DFT results

DFT-HSE06 gives CsRb3C4O4 (Amm2) (remark: doubtful: the cell and its end members may not have kept one structure) an energy relative to the composition-weighted average of CsCO and RbCO in their I4/mmm forms of 6.216 meV/atom.